(0001) face of low quartz (α-SiO2), terminated by geminal silanols at 9.7 per nm², reacted HNEtMe (turned into C3H10N (with H from the slab, with no bond to the surface)), coverage 0.70 per nm²
functional: r2SCAN on r2SCAN+rVV10 geometries
remark: other products may be lower
shift of the vacuum level by the adsorbate (relative to the adsorbate-free surface): -0.97 eV